Within r2SCAN, a neutral Pt antisite on the Ni site (Pt_Ni) (site 1 of 3) in rhombohedral PtNi3O6 (space group R3) (calculated in a cell of 40 atoms) is found to have a mean outward shift of the defect site's first shell of neighbours of 0.092 Å and a largest shift of a host atom of 0.112 Å.
Within BEEF-vdW, hexagonal ScNiSn (space group P-62m) is found to have a density of states within about 0.2 eV of the Fermi level of 0.390 states/eV per atom.
Within PBEsol, Hg at the Al position (Hg_Al) (site 3 of 3) in orthorhombic La2CoAl8 (space group Cmmm) (1 out of 24) is found to have a lattice constant a of 6.100 Å, a lattice constant b of 6.112 Å, a lattice constant c of 11.50 Å, a mean distance from the doped site to its 3 nearest neighbours of 2.663 Å and a change in volume per atom of 1.066 %.
Within HSE06, Ni at the Mn position (Ni_Mn) in orthorhombic MnAl6 (1 out of 4) is found to have a density of states within about 0.4 eV of the Fermi level of 0.233 states/eV per atom.
Within r2SCAN, rhombohedral BeHg3TeS3 (space group R3m) is found to have a formation energy of -0.4 eV/atom.
tetragonal YSc2ZrSb2 (space group I4mm) was studied in MACE-MPA-0 (machine-learned potential), where its formation energy equals -0.7 eV/atom.
Within r2SCAN, monoclinic SnSi5Ge6 (space group P2) is found to have a theoretical widest gap near the Fermi level of 0.629 eV and a theoretical gap between filled and empty levels of 0.629 eV.
Within LDA, a neutral vacancy on the Te sublattice (V_Te) in a sheet of Li2TeI6 (calculated in a cell of 63 atoms) is found to have a net spin moment of the cell of 2 μB and a largest spin moment on one atom of 0.323 μB.
Within HSE12s, the (010) face of monoclinic Sr3Ir2Ga4 (space group C2/m) (4.5-Å-thick slab) is found to have a theoretical band gap of 0.0 eV.
The (010) face of orthorhombic Mg2YNi (space group Cmcm) (9.9-Å-thick slab) was studied in HSE06, where its theoretical band gap equals 0.0 eV.
monoclinic Ca2RhGeSn (space group C2/m) was studied in r2SCAN, where its density of states within about 0.2 eV of the Fermi level equals 0.394 states/eV per atom.
Within r2SCAN, orthorhombic HfTa5W6 (space group Immm) is found to have a formation energy of 0.0 eV/atom.
Within HSE06, trigonal La3ZnIn2 (space group P-3m1) is found to have a theoretical band gap of 0.0 eV.
P at the As position (P_As) in orthorhombic BaInAs (space group Pnma) (12.5% P doping) was studied in OFR2, where its density of states within about 0.4 eV of the Fermi level equals 0.195 states/eV per atom.
monoclinic ThPbI5Br (space group Cc) was studied in revM06, where its theoretical band gap equals 4.7 eV.
A neutral vacancy on the Zn sublattice (V_Zn) (site 2 of 4) in orthorhombic IrCoZn6 (space group Pmm2) (calculated in a cell of 32 atoms) was studied in v2-sregTM, where its density of states within about 0.4 eV of the Fermi level equals 0.434 states/eV per atom.
Within HSE06, trigonal Zr3Ta2AlC2 (space group P3m1) is found to have a theoretical band gap of 0.0 eV.
Within PBEsol, orthorhombic Zn4SSe2Te (space group Amm2) is found to have a transverse speed of sound in a polycrystal of 2.322 km/s and an elastic Debye temperature of 272.2 K.
Within HSE06, a neutral Zr vacancy (17-fold site) in Zr5Pb3O (space group P63/mcm) (36-atom cell, from the pure elements) (remark: doubtful: it includes the strain energy of another functional's geometry) is found to have a formation energy of 1.2 eV.
Within vdW-DF-C09, the (100) surface of In3Ga2Sn2 (space group C2/m) (10.2 Å film) is found to have a work function of 3.9 eV.
Within r2SCAN, Cr at the Ti position (Cr_Ti) in Heusler TiCo2Al (1 out of 8) is found to have a substitution energy of 1.5 eV.
The (11-20) surface of In4GaAsSb4 (space group R3m) (6.7 Å film) was studied in HSE06, where its electron affinity equals 4.3 eV.
Within HSE06, tetragonal MgY2MnB (space group P4/mmm) is found to have a spin polarisation near the Fermi level of 11.18 %, a shear modulus (Hill average) of 51.44 GPa, a Young's modulus (Hill average) of 120.9 GPa, an elastic constant C11 of 157.4 GPa, an elastic constant C12 of 10.31 GPa and an elastic constant C13 of 20.37 GPa.
Neutral O in an interstitial position (O_i) in orthorhombic HfNb2B4 (space group Immm) (calculated in a cell of 35 atoms) was studied in r2SCAN+D3(BJ)-ATM, where its density of states within about 0.4 eV of the Fermi level equals 0.183 states/eV per atom.